| Compound | Space group | Case | Theory | Remark | E_rel (reference: P1 ordering, 58% unlike pairs) [meV/atom] |
|---|---|---|---|---|---|
| Mg5Zn3Se6Te2 | P1 | P1 order with 50% unlike pairs | PBEsol | doubtful: it includes the strain energy of another functional's geometry | 13.61 |